Task: estimate the DFT-r2SCAN result for monoclinic CdSnO₃ (P2₁/m) (ε_[010] = -1.5%, uniaxial).
Answer: lowest zone-center optical phonon frequency (negative if imaginary) 54.84 1/cm, mean high-frequency relative permittivity 3.979 and long-wavelength refractive index n∞ averaged over polarisation directions 1.995